Calculated properties

formula	case	functional	remark	result
the reaction Mo(NO)* → Mo* + NO* on Mo(110)	-	harmonic transition-state theory on r²SCAN+rVV10//rev-vdW-DF2	the same calculation in rev-vdW-DF2 missed its lab check on barriers; a ligand is bound by another atom than usual	log10 of the forward rate constant in s⁻¹ (200 °C) 7.1; log10 of the forward rate constant in s⁻¹ (300 °C) 8.2; log10 of the forward rate constant in s⁻¹ (400 °C) 8.9
B–H bond scission of BH* to B* + H* over Ru(10-11)	-	harmonic transition-state theory on optB88-vdW//rev-vdW-DF2	the same calculation in rev-vdW-DF2 missed its lab check on barriers	log10 of the forward rate constant in s⁻¹ (200 °C) 11.2; log10 of the forward rate constant in s⁻¹ (300 °C) 11.4; log10 of the forward rate constant in s⁻¹ (400 °C) 11.6; log10 of the backward rate constant in s⁻¹ (300 °C, per site at unit coverages) 8.4
hydrogen transfer from adsorbed hfac to the Ir(211) surface to form CF3C(O)CC(CF3)O* + H*	hfac: hexafluoroacetylacetonate	harmonic transition-state theory on optB88-vdW//rev-vdW-DF2	the same calculation in rev-vdW-DF2 missed its lab check on barriers	log10 of the forward rate constant in s⁻¹ (200 °C) 5.5; log10 of the forward rate constant in s⁻¹ (300 °C) 6.8; log10 of the forward rate constant in s⁻¹ (400 °C) 7.7; log10 of the backward rate constant in s⁻¹ (300 °C, per site at unit coverages) 3.8
the reaction SiI3OC(CH3)(CHC(CH3)(O))* → SiI2OC(CH3)(CHC(CH3)(O))* + I* on Ru/Si-terminated CsCl-type RuSi(110)	-	harmonic transition-state theory on RPBE//rev-vdW-DF2	a lower, chelated state may have been missed; it probably has a faster way to split; the reactant is unbound in this method, so this means little	log10 of the forward rate constant in s⁻¹ (200 °C) 10.6; log10 of the forward rate constant in s⁻¹ (300 °C) 10.9; log10 of the forward rate constant in s⁻¹ (400 °C) 11.2
the reaction CH3CH* → CH3C* + H* on Cu(111)	-	harmonic transition-state theory on rev-vdW-DF2	this method missed its lab check on barriers	log10 of the forward rate constant in s⁻¹ (200 °C) 6.0; log10 of the forward rate constant in s⁻¹ (300 °C) 7.2; log10 of the forward rate constant in s⁻¹ (400 °C) 8.1; log10 of the backward rate constant in s⁻¹ (300 °C, per site at unit coverages) 7.9
reaction NbH2(Cp)* → NbH2* + (Cp)* on Si-terminated NbSi2(10-12)	-	harmonic transition-state theory on optB88-vdW//rev-vdW-DF2	the same calculation in rev-vdW-DF2 missed its lab check on barriers; the surface itself rearranges; the path may rise further; only an estimate, as no saddle converged; further bonds break past the saddle	log10 of the forward rate constant in s⁻¹ (200 °C) -21.5; log10 of the forward rate constant in s⁻¹ (300 °C) -15.6; log10 of the forward rate constant in s⁻¹ (400 °C) -11.4; log10 of the backward rate constant in s⁻¹ (300 °C, per site at unit coverages) 0.3
the reaction Mo(HF)(NH)* → Mo(NH)* + HF* on Mo/N-terminated β-Mo2N(001)	-	harmonic transition-state theory on RPBE//rev-vdW-DF2	-	log10 of the forward rate constant in s⁻¹ (200 °C) 9.8; log10 of the forward rate constant in s⁻¹ (300 °C) 10.4; log10 of the forward rate constant in s⁻¹ (400 °C) 10.8
reaction cyclo[CH(SiH3)CHCHCHCH]* → cyclo[CH(SiH2)CHCHCHCH]* + H* on Si-terminated TiSi(210) (axes b < c < a)	-	harmonic transition-state theory on RPBE//rev-vdW-DF2	-	log10 of the forward rate constant in s⁻¹ (200 °C) 9.9; log10 of the forward rate constant in s⁻¹ (300 °C) 10.5; log10 of the forward rate constant in s⁻¹ (400 °C) 10.9; log10 of the backward rate constant in s⁻¹ (300 °C, per site at unit coverages) 10.1; log10 of the reaction probability per collision from the gas (300 °C) -5.4
elementary step CH2NH2* → CH2NH* + H* at the Al/Sc-terminated (111) surface of Al3Sc	-	harmonic transition-state theory on r²SCAN+rVV10//rev-vdW-DF2	the same calculation in rev-vdW-DF2 missed its lab check on barriers	log10 of the forward rate constant in s⁻¹ (200 °C) 3.0; log10 of the forward rate constant in s⁻¹ (300 °C) 4.7; log10 of the forward rate constant in s⁻¹ (400 °C) 5.9; log10 of the backward rate constant in s⁻¹ (300 °C, per site at unit coverages) -1.9
decomposition of surface-bound SiH3OC(CH3)(CHC(CH3)(O)) to adsorbed acetylacetonate and adsorbed SiH3 on rhodium (111)	acac: acetylacetonate	harmonic transition-state theory on rev-vdW-DF2	this method missed its lab check on barriers; a lower, chelated state may have been missed; the barrier may be far too high, as the path may not begin at the reactant's lowest pose; it probably has a faster way to split; no saddle was found on the path; a reactant or product has no intact minimum; further bonds break past the saddle	log10 of the forward rate constant in s⁻¹ (200 °C) 3.9; log10 of the forward rate constant in s⁻¹ (300 °C) 5.9; log10 of the forward rate constant in s⁻¹ (400 °C) 7.2
Ta(HBr)(NH2)* dissociation into Ta(NH2)* + HBr* on the nitrogen-terminated (10-11) surface of ε-TaN	-	harmonic transition-state theory on rev-vdW-DF2	this method missed its lab check on barriers	log10 of the forward rate constant in s⁻¹ (200 °C) 8.0; log10 of the forward rate constant in s⁻¹ (300 °C) 9.0; log10 of the forward rate constant in s⁻¹ (400 °C) 9.6; log10 of the backward rate constant in s⁻¹ (300 °C, per site at unit coverages) 7.9
dissociation of adsorbed CH3CH2CH2C into CH3CH2CHC* and H* on Al-terminated Al3Ti(110)	-	harmonic transition-state theory on RPBE//rev-vdW-DF2	-	log10 of the forward rate constant in s⁻¹ (200 °C) 6.2; log10 of the forward rate constant in s⁻¹ (300 °C) 7.3; log10 of the forward rate constant in s⁻¹ (400 °C) 8.2; log10 of the backward rate constant in s⁻¹ (300 °C, per site at unit coverages) 10.3
CH2CHCH* decomposition to C2H2* + CH2* on an Si-terminated MnP-type RhSi(011) slab with axes labelled so that b < a < c	-	harmonic transition-state theory on rev-vdW-DF2	this method missed its lab check on barriers	log10 of the forward rate constant in s⁻¹ (200 °C) -4.1; log10 of the forward rate constant in s⁻¹ (300 °C) -1.1; log10 of the forward rate constant in s⁻¹ (400 °C) 1.0; log10 of the backward rate constant in s⁻¹ (300 °C, per site at unit coverages) 4.2
loss of one H atom from adsorbed CH4 to the Co(0001) surface, leaving CH3* and H*	-	harmonic transition-state theory on r²SCAN+rVV10//rev-vdW-DF2	the same calculation in rev-vdW-DF2 missed its lab check on barriers	log10 of the forward rate constant in s⁻¹ (200 °C) 2.3; log10 of the forward rate constant in s⁻¹ (300 °C) 3.8; log10 of the forward rate constant in s⁻¹ (400 °C) 4.9; log10 of the backward rate constant in s⁻¹ (300 °C, per site at unit coverages) 2.9; log10 of the reaction probability per collision from the gas (300 °C) -7.3
dissociation of adsorbed AlCl3F into AlCl2F* and Cl* on Al-terminated RuAl(100)	-	harmonic transition-state theory on optB88-vdW//rev-vdW-DF2	the same calculation in rev-vdW-DF2 missed its lab check on barriers	log10 of the forward rate constant in s⁻¹ (200 °C) 10.9; log10 of the forward rate constant in s⁻¹ (300 °C) 11.3; log10 of the forward rate constant in s⁻¹ (400 °C) 11.5; log10 of the backward rate constant in s⁻¹ (300 °C, per site at unit coverages) 10.3
CH3N(CH3)CH2CHN(CH3)CH3* → CH3N(CH3)CH2CH* + N(CH3)2* on Si-terminated CoSi2(111)	-	harmonic transition-state theory on r²SCAN+rVV10//rev-vdW-DF2	the same calculation in rev-vdW-DF2 missed its lab check on barriers	log10 of the forward rate constant in s⁻¹ (200 °C) 7.1; log10 of the forward rate constant in s⁻¹ (300 °C) 8.3; log10 of the forward rate constant in s⁻¹ (400 °C) 9.1; log10 of the backward rate constant in s⁻¹ (300 °C, per site at unit coverages) -2.2
dissociation of adsorbed SiClF3 into SiClF2* and F* on Si-terminated NiSi2(111)	-	harmonic transition-state theory on r²SCAN+rVV10//rev-vdW-DF2	the same calculation in rev-vdW-DF2 missed its lab check on barriers	log10 of the forward rate constant in s⁻¹ (200 °C) 0.6; log10 of the forward rate constant in s⁻¹ (300 °C) 2.5; log10 of the forward rate constant in s⁻¹ (400 °C) 3.9; log10 of the backward rate constant in s⁻¹ (300 °C, per site at unit coverages) -3.5; log10 of the reaction probability per collision from the gas (300 °C) -10.9
the reaction AlH(CH3)Br* → AlHBr* + CH3* on Al-terminated Al3Ta(110)	-	harmonic transition-state theory on rev-vdW-DF2	this method missed its lab check on barriers	log10 of the forward rate constant in s⁻¹ (200 °C) 6.2; log10 of the forward rate constant in s⁻¹ (300 °C) 7.6; log10 of the forward rate constant in s⁻¹ (400 °C) 8.6; log10 of the backward rate constant in s⁻¹ (300 °C, per site at unit coverages) 13.1; log10 of the reaction probability per collision from the gas (300 °C) 0.0
SiH3SiHSiH3* → SiH3SiH* + SiH3* on Ni-terminated δ-Ni2Si(100) (b < a < c)	-	harmonic transition-state theory on rev-vdW-DF2	this method missed its lab check on barriers; a bond is so stretched that an adsorbate may be little more than its pieces; the barrier may be too low, as DFT didn't follow the whole path; only an estimate, as no saddle converged	log10 of the forward rate constant in s⁻¹ (200 °C) 7.2; log10 of the forward rate constant in s⁻¹ (300 °C) 8.2; log10 of the forward rate constant in s⁻¹ (400 °C) 8.9
SiH2F2* → SiH2F* + F* on the Si-terminated C54-TiSi2(111) surface	-	harmonic transition-state theory on rev-vdW-DF2	this method missed its lab check on barriers	log10 of the forward rate constant in s⁻¹ (200 °C) 3.7; log10 of the forward rate constant in s⁻¹ (300 °C) 5.2; log10 of the forward rate constant in s⁻¹ (400 °C) 6.2; log10 of the backward rate constant in s⁻¹ (300 °C, per site at unit coverages) 7.2; log10 of the reaction probability per collision from the gas (300 °C) -7.4
the reaction CH3N(CH)CH2* → CH3NCH2* + CH* on Al/Rh-terminated RhAl(110)	-	harmonic transition-state theory on rev-vdW-DF2	this method missed its lab check on barriers	log10 of the forward rate constant in s⁻¹ (200 °C) -0.4; log10 of the forward rate constant in s⁻¹ (300 °C) 1.8; log10 of the forward rate constant in s⁻¹ (400 °C) 3.5; log10 of the backward rate constant in s⁻¹ (300 °C, per site at unit coverages) 5.5
the reaction SiFCH3* → CH3* + SiF* on Si-terminated PtSi(011) (axes b < a < c)	-	harmonic transition-state theory on r²SCAN+rVV10//rev-vdW-DF2	the same calculation in rev-vdW-DF2 missed its lab check on barriers	log10 of the forward rate constant in s⁻¹ (200 °C) 1.2; log10 of the forward rate constant in s⁻¹ (300 °C) 3.2; log10 of the forward rate constant in s⁻¹ (400 °C) 4.6; log10 of the backward rate constant in s⁻¹ (300 °C, per site at unit coverages) -1.1
elementary step SiI2* → SiI* + I* at the Ni/Si-terminated (111) surface of NiSi	-	harmonic transition-state theory on rev-vdW-DF2	this method missed its lab check on barriers; the surface itself rearranges; a bond is so stretched that an adsorbate may be little more than its pieces; the saddle has no imaginary mode on a rigid slab; the barrier may be too low, as DFT didn't follow the whole path	log10 of the forward rate constant in s⁻¹ (200 °C) 11.8; log10 of the forward rate constant in s⁻¹ (300 °C) 11.8; log10 of the forward rate constant in s⁻¹ (400 °C) 11.9
elementary step NH3* + F* → NH2* + HF* on Al/Co-terminated CoAl(110)	-	harmonic transition-state theory on optB88-vdW//rev-vdW-DF2	the same calculation in rev-vdW-DF2 missed its lab check on barriers; a lower minimum lies just before the saddle	log10 of the forward rate constant in s⁻¹ (200 °C, per site at unit coverages) 1.2; log10 of the forward rate constant in s⁻¹ (300 °C, per site at unit coverages) 3.1; log10 of the forward rate constant in s⁻¹ (400 °C, per site at unit coverages) 4.4